Computed values

rev-vdW-DF2 gives a two-dimensional (2D) nanosheet of ordered SnS$_{0.5}$Se$_{1.5}$ (space group Pm) (1 ML) (remark: doubtful) an ionization energy of 6.4 eV.